## ordered Si₀.₅Ge₀.₅C (#8)
PET-OMat-S (machine-learned potential) results
excess enthalpy over a mechanical mixture of P63mc SiC and P63mc GeC: 1.580 meV per atom